Simulation summary

Y2La2O (P4/mmm, no. 123) was studied in DFT (PBEsol), where its ab-plane electron-phonon resistivity at 300 K equals 66.56 μΩ·cm, its c-axis electron-phonon resistivity at 300 K equals 104.0 μΩ·cm, its electron-phonon coupling constant λ equals 1.099 and its electron mean free path λ (300 K) equals 1.724 nm.
YAP (YAlO3) (uniaxial strain ε = +2.4% along [100]) was studied in DFT (PBEsol) (remark: without LO-TO splitting), where its ω_max(Γ) equals 702 cm⁻¹.
AlInSi2S6 (Cm, no. 8) was studied in HSE06+D3(BJ), where its mean atomic volume equals 20 Å³ per atom.
Within DFT (PBEsol), YInSe2 (R-3m, no. 166) is found to have a formation energy per atom of -1.3 eV per atom.
Within DFT (PBEsol), LiNa2CuO2 (I4/mmm, no. 139) is found to have a mean atomic volume of 14 Å³ per atom.
TaRuCo (P63/mmc, no. 194) (uniaxial strain ε = +3% along [0001]) was studied in hybrid DFT (HSE06), where its computed energy band gap equals 0.0 eV.
AlPO4 (I-4, no. 82) was studied in DFT (LDA), where its computed energy band gap equals 5.7 eV. In experiments on AlPO4 (phase not stated), the optical gap is 8.1 eV.
Si5C (P3m1) was studied in r2SCAN+rVV10, where its density of states N(E) averaged over approximately E_F ± 0.2 eV equals 0.078 states/eV per atom.
Within DFT (PBEsol), NiAs-type ScTe (P63/mmc, no. 194) (uniaxial strain ε = -1.5% along [11-20]) is found to have a mean atomic volume of 24 Å³ per atom.
MoW3 (Immm) was studied in hybrid DFT (HSE06), where its mean atomic volume equals 16 Å³ per atom.
Within PBEsol+DMFT, Co5Pd (P-3m1, no. 164) (under 10 GPa pressure) is found to have a largest long-lived d-shell local moment in the paramagnetic state of 0.974 Bohr magnetons, an instantaneous d-shell moment (maximum over sites) of 1.680 Bohr magnetons and a mass enhancement m*/m of 2.323.
HgIn2TeSe3 (Cm) was studied in DFT (r2SCAN), where its electron effective mass equals 0.12 m_0.
Within DFT (PBEsol), InAlN2 (P-4m2) (at 1.5 GPa) is found to have a computed lowest direct bandgap of 1.127 eV. As measured, Al0.5In0.5N (alloy, wurtzite, P63mc) has an optical gap of 2.56 eV (film, sputtered on sapphire, degenerate n-type 10^20-10^21 cm-3, Burstein-Moss shifted).
Within DFT (LDA), BaRu2C2 (I4/mmm, no. 139) (using the BaFe2C2 cell parameters) is found to have a density of states N(E) averaged over approximately E_F ± 0.2 eV of 0.686 states/eV per atom.
Within DFT (LDA), NaI2 (C2/m) is found to have a computed lowest direct bandgap of 1.850 eV.
Within r2SCAN+D3(BJ)+SOC, V4Mo3 (R-3m, no. 166) is found to have a density of states N(E) averaged over approximately E_F ± 0.2 eV of 0.833 states/eV per atom.